Computed values

Calculations on CuMgCoO3 (P21/m) with r²SCAN+U yield a computed least direct gap of 1.20 eV.
Calculations on Mn2W2O9 (C2/c) with HSE06 yield a computed least direct gap of 2.35 eV.
With HSE06, we obtain for GaO (P42/m) a computed least direct gap of 3.85 eV.
With HSEsol, we obtain for Cs3MgInSn3 (P212121) a computed least direct gap of 1.33 eV, a computed band gap with spin-orbit coupling of 1.29 eV, a density of 4.16 g/cm³ and an energy above competing phases of 48 meV/atom.
With HSE06, we obtain for BaCuCl4 (Cmc21) a computed least direct gap of 2.46 eV.
Calculations on ZrNSe (P21/m) with HSE06 yield a computed least direct gap of 1.25 eV and a computed band gap with spin-orbit coupling of 1.12 eV.
With HSE06, we obtain for KAuO2 (Cmcm) a computed least direct gap of 3.73 eV.
Calculations on Be4Ga2Ge3SiN10 (P21) with r²SCANh yield a computed least direct gap of 4.90 eV and an energy above competing phases of 20 meV/atom.